Calculated properties

| Crystal | System | Functional | Remark | Result |
|---|---|---|---|---|
| an isolated pair of neutral Al and K atoms | lowest electronic state found, spin-unrestricted | scalar-relativistic r2SCAN | - | mean-square total spin ⟨S²⟩ at a distance of 0.9 Å 2.07; mean-square total spin ⟨S²⟩ at a distance of 1 Å 2.02; mean-square total spin ⟨S²⟩ at a distance of 1.1 Å 2.03; mean-square total spin ⟨S²⟩ at a distance of 1.2 Å 2.03; mean-square total spin ⟨S²⟩ at a distance of 1.3 Å 2.04; mean-square total spin ⟨S²⟩ at a distance of 1.4 Å 2.04 |
| freestanding (110)-oriented monoclinic Hf₀.₅Zr₀.₅O₂ (P21/c) thin film with a thickness of 4 cation layers | Hf and Zr alternating from plane to plane, clean and uncapped | r2SCAN on r2SCAN+rVV10 geometries | not checked against measurements | surface energy per unit area (mean of both faces) 1.51 J/m²; energy difference E − Em (m: bulk monoclinic P21/c phase) 897.8 meV per cation; E(parent bulk) − E(monoclinic P21/c bulk) 0.3 meV per cation; absolute vacuum-level difference between the two surfaces 0.02 eV |
| (0001)-oriented TaSi₂–O–TaSi₂ sandwich with C40-structure leads and 6.7 interlayer atoms per nm² | stacking from bottom to top, close-packed rows parallel | r2SCAN meta-GGA | this method missed its lab check; an idealized interface; the parted faces rebuild; a lower structure may exist | interface-stack work of separation, weakest plane 1.99 J/m² |
| sphalerite-type AlN with B occupying 16.7% of the cation sublattice | stress-free, Al₄₀B₈N₄₈ SQS supercell, one configuration | DFT (PBEsol) | not checked against measurements | energy referenced to the wurtzite polymorph 66.7 meV per formula unit |
| reactant complex of the gas-phase reaction HN(CH3)2 + Si(OH)(OSiH3)3 → H2O + Si(OSiH3)3(N(CH3)2) | singlet; second reactant: a molecular model of a lone silanol; surface modeled: silica | PW6B95-D3(BJ)//ωB97X-D3(BJ) | not checked against measurements | enthalpy at 298 K with respect to the infinitely separated reactants -29.8 kJ mol⁻¹ |
| Ca–Cr pair (neutral atoms, isolated) | pair energy minus the sum of the isolated-atom energies, lowest state found | scalar-relativistic PBE0 | not checked against measurements | interaction potential at an internuclear distance of 0.2 Å 9151.0 eV; interaction potential at an internuclear distance of 0.25 Å 5726.1 eV; interaction potential at an internuclear distance of 0.3 Å 3738.4 eV; interaction potential at an internuclear distance of 0.35 Å 2514.0 eV; interaction potential at an internuclear distance of 0.4 Å 1747.2 eV; interaction potential at an internuclear distance of 0.45 Å 1258.7 eV |
| the gas-phase abstraction MoI4 + H → MoI3 + HI | - | CCSD(T)//ωB97X-D3(BJ) | the same calculation in ωB97M-V missed its lab check on transition metals' reaction enthalpies | enthalpy of reaction at 298 K -75.0 kJ mol⁻¹ |
| gas-phase reaction SiH3N(C(CH3)(NCH(CH3)2))(CH(CH3)2) → SiH3N(C(CH3)(NCH(CH3)2))(CHCH3) + CH3 | - | CCSD(T)//PBE0-D3(BJ) | not checked against measurements | reaction enthalpy at 298 K 320.4 kJ mol⁻¹ |
| bare buckled-dimer Si(100), p(2×2) cell, following HCl adsorption to 0.8 × 10¹⁴ molecules cm⁻² | cell area 1.18 nm² | r2SCAN+rVV10 | - | nbb,broken per simulation cell 0.0 |
| clean NiAl(110) | surface Al atom (bonded to 6 Ni and 2 Al, and to N of the adsorbate; 0.2 Å above the adsorbate-free surface's top heavy atom) beside intact adsorbed HNMe2, coverage 1.08 × 10¹⁴ cm⁻² | PBEsol ΔSCF on r2SCAN+rVV10 geometries | its lab check passed, but had no case like this; its calibration, in a metal, may not carry over | Al 2p3/2 core-level binding energy relative to EF (calibrated against one experimental peak) 72.76 eV |
| bare monoclinic ZrO2(-111) | ligand transfer O* + NbCl5 → O-NbCl4* + Cl*, which hands Cl to a top Zr atom (originally bonded to 6 O), 1.33 nm² cell | RPBE//r2SCAN+rVV10 | not checked against measurements; a higher saddle may lie on the way | forward activation barrier starting from the adsorbed reactant 0.26 eV; transition-state energy relative to the separated reactants -0.83 eV; reverse activation barrier, Ea,rev 0.29 eV |
| Lu–Au pair (neutral atoms, isolated) | lowest electronic state found, unrestricted calculation | scalar-relativistic r2SCAN | spin-contaminated, so the true ground state's may differ | excess of α over β electrons at an interatomic distance of 0.6 Å 0.00 |